Simulation summary

An O vacancy (charge +2) in amorphous indium gallium zinc oxide with an atomic ratio of In:Ga:Zn = 1:1:4 was studied in r²SCAN (remark: not checked against measurements; a learned potential made the glass; with the core hole its sign may differ; some sites include a lasting rearrangement of the glass), where its scatter (1σ) of the initial-state O 1s binding-energy shift (among 24 sites, each averaged over the O within 4 Å of the defect, relative to the same atoms without it) equals 0.13 eV.

the reaction AlH3(N(CH3)3)* → AlH3* + N(CH3)3* on Al-terminated RuAl(100) precovered with 2.5 (EtCp) per nm² (A = 1.61 nm²) was studied in r²SCAN+rVV10//rev-vdW-DF2 (remark: the same calculation in rev-vdW-DF2 missed its lab check on clean surfaces' barriers; the barrier may be too high, as the path starts above the reactants' lowest state; the layer rearranges into a higher form than its reference, and a lower one may exist; the search may have missed a lower arrangement of the layer; only an estimate, as no saddle converged; the clean surface's cell may differ in width), where its energy of the transition state less that on the clean surface, both relative to the gas equals 0.26 eV.

dissociation of adsorbed SiH2SiH2 into 2 adsorbed SiH2 on the Si-terminated Mo3Si(110) surface precovered with 4.4 Cl per nm² (A = 1.35 nm²) was studied in RPBE//rev-vdW-DF2 (remark: the barrier may be too high, as the path starts above the reactants' lowest state; no saddle was found on the path), where its energy of the proposed path's top above the adsorbed reactant equals 0.59 eV, its energy of the proposed path's top above the separately adsorbed products equals 0.87 eV and its energy of the proposed path's top less that on the clean surface, both relative to the gas equals -0.32 eV.

Within HSE, Se on N's site in InAl7N8 [Cm] (an ordered alloy, on the 2a site with 4 Al neighbours at a mean 1.94 Å, with the pure elements as reservoirs) (remark: not checked against measurements) is found to have a formation energy with Fermi level in mid gap of 1.81 eV, a most stable charge with Fermi level in mid gap of 1 e and a formation energy with Fermi level at valence band top (charge +1) of -0.46 eV.

A Zn atom (with a share of the trapped electrons; neighbours O at 1.92, 1.97 and 2.11 Å; nearest metal Zn at 2.38 Å; 1.75 Å from the defect) at an O vacancy (charge 0; the missing O was bonded to 4 Zn; nearest metals Zn at 1.6 Å, Zn at 1.7 Å, Zn at 1.9 Å, Zn at 2.4 Å and Zn at 3.1 Å) in amorphous Ga-Zn-O with Ga:Zn = 1:5 was studied in r²SCAN (remark: not checked against measurements; a learned potential made the glass; with the core hole its sign may differ), where its initial-state Zn 1s binding-energy shift (relative to its element's mean in the defect-free film) equals 0.23 eV and its initial-state Zn 1s binding-energy shift (relative to the same atom without the defect) equals 0.44 eV.

Within harmonic transition-state theory on RPBE//rev-vdW-DF2, the reaction Ir(C2H4)2(acac)* → Ir(CH3C(O)CC(CH3)O)(C2H4)2* + H* on Ir(111) precovered with 2.5 acac per nm² (1.61 nm² cell, acac: acetylacetonate) (remark: the barrier may be far too high, as the path may not begin at the reactant's lowest pose; may be too fast, as any rise to the separated fragments isn't counted; the reactant is unbound in this method, so this means little) is found to have a log10 of the forward rate constant in s⁻¹ (200 °C) of -36.7, a log10 of the forward rate constant in s⁻¹ (300 °C) of -28.7 and a log10 of the forward rate constant in s⁻¹ (400 °C) of -23.1.

Within RPBE on rescaled r²SCAN geometries (VASP), interstitial helium at an intrinsic stacking fault on the (111) plane of gold (Au) [Fm-3m, No. 225] (remark: not checked against measurements) is found to have a segregation energy (on the lowest site in the fault, negative if bound) of -0.161 eV.

the complexation equilibrium [Au(C2H5NO2)(OH)(H2O)2]²⁺ + C2H4NO2⁻ ⇌ [Au(C2H4NO2)2]⁺ + 3 H2O in water (ligand, in any protonation state: glycinate) was studied in LC-ωPBE-D3(BJ)/SMD//B3LYP-D4 with no outer waters (remark: the same calculation in ωB97M-V/SMD missed its lab check; the method's mean absolute error on like measurements is 10.4 log units), where its log10 of the binding constant at 25 °C equals 37.9.

Within r²SCAN+rVV10, an unsupported (101) slab of rutile GeO2 (space group P42/mnm) containing 6 cation layers (2×1 lateral supercell (A = 46 Å²), top and bottom surfaces each carrying 2 HF) (remark: not checked against measurements) is found to have a change from the bulk in the spacing between cation layers 1 and 2 (counted from the surface, mean of both faces) of -0.9 %, a change from the bulk in the spacing between cation layers 2 and 3 (counted from the surface, mean of both faces) of 0.3 % and a change from the bulk in the spacing between cation layers 3 and 4 (counted from the surface, mean of both faces) of -0.2 %.

Within HSE, Y on Al's site next to Zn on Al's site in α-Al2O3 [R-3c] (charge +2, spin 3/2, about C1 symmetry, nucleus: Y with 8 O at 2.07 to 3.02 Å, part of the defect, 3.04 Å from the atom with the most spin) (remark: the ground state is unsure; the isotropic part lacks core polarization) is found to have a principal ⁸⁹Y hyperfine value (smallest in size) of -3.52 MHz, a principal ⁸⁹Y hyperfine value (middle in size) of -4.50 MHz and a principal ⁸⁹Y hyperfine value (largest in size) of -6.92 MHz.

splitting of Si(OH)2F–CH3 (a cluster mimicking low-k organosilica) at the Si–C bond by HF and H3O⁺ acting together in water (3 additional explicit water molecules, 1 M preassociated etchant, alternative associative pathway, not the lowest path found) was studied in DLPNO-CCSD(T)/CBS//B3LYP-D4 plus ωB97M-V/SMD solvation (remark: this method missed its lab check), where its Gibbs energy barrier at 25 °C (largest rise from the reactants or any minimum reached first) equals 160.8 kJ/mol.

Within HSE06 on r²SCAN geometries, an In atom (bonded to 6 O; 2.66 Å from the defect) at interstitial H (charge +1; as a hydroxyl; nearest metals Zn at 2.4 Å, Zn at 2.4 Å, Zn at 2.5 Å, In at 2.7 Å and Zn at 2.8 Å) in amorphous indium gallium zinc oxide with an atomic ratio of In:Ga:Zn = 1:1:2 (remark: such values missed their lab check, which had only other elements; a learned potential made the glass; includes a lasting rearrangement of the glass) is found to have a quadrupole coupling C_Q of ¹¹⁵In of -264 MHz.